Computed values

rhombohedral Ba1 Cu1 Ni1 Sr1 [R3m, No. 160] / r2SCAN+rVV10 / second-order elastic constant C11: 55.4 GPa / second-order elastic constant C12: 21.3 GPa / second-order elastic constant C13: 9.0 GPa / second-order elastic constant C33: 34.0 GPa / second-order elastic constant C44: 3.5 GPa / second-order elastic constant C14: 1.5 GPa
tetragonal As2 Au1 Pd7 [I4/mmm, No. 139] / DFT-r2SCAN / electronic density of states at the Fermi level N(EF): 0.51 per eV per atom
cubic H6 In1 K1 Rb2 [Fm-3m, No. 225] / DFT-r2SCAN / electric field gradient Vzz at Rb: 0.00 ×10²¹ V/m² / electric field gradient Vzz at K: 0.00 ×10²¹ V/m² / electric field gradient Vzz at In: 0.00 ×10²¹ V/m² / electric field gradient Vzz at H: 0.48 ×10²¹ V/m² / η of the EFG at H: 0.00 / absolute value of the nuclear quadrupole coupling constant of hydrogen: 0.033 MHz
rhombohedral Br8 K3 Sn1 Tl3 [R-3m, No. 166] / r2SCAN+rVV10 / occupied Sn 5s band centre relative to the VBM: -4.71 eV / per-atom electron population of the occupied Sn(5p) states: 1.4 / per-atom electron population of the occupied Br(4p) states: 5.5 / occupied Br 4p band centre relative to the VBM: -1.89 eV
LaAg7Zn5 [Imm2] / DFT-r2SCAN / L* (CIELAB colour): 88 / color coordinate a*: 0.00 / CIE 1976 b* coordinate: 7 / C*ab: 7
trigonal F9 N2 Rb3 [P321, No. 150] / r2SCAN+rVV10 / m*_DOS (electrons): 2.5 m₀ / Nc at 300 K: 1e+20 cm⁻³ / energy offset of the second conduction band from the first: 0.32 eV / E(VB) − E(VB−1): 0.00 eV
triclinic CuC3NH4I [P-1, No. 2] / r2SCAN+rVV10 / in-plane electron effective mass: 4.2 m₀ / m*_DOS (electrons): 6.0 m₀ / Nc at 300 K: 3.7e+20 cm⁻³ / energy offset of the second conduction band from the first: 1.52 eV / hole effective mass: 3.7 m₀ / in-plane effective mass of holes: 3.1 m₀
monoclinic ordered TlSr0.5Ca0.5F3 [P21/c, No. 14] / DFT-r2SCAN / electric field gradient Vzz at Ca: -0.79 ×10²¹ V/m² / η of the EFG at Ca: 0.90 / absolute value of the nuclear quadrupole coupling constant of calcium: 0.778 MHz / highest nuclear quadrupole resonance frequency of calcium: 0.152 MHz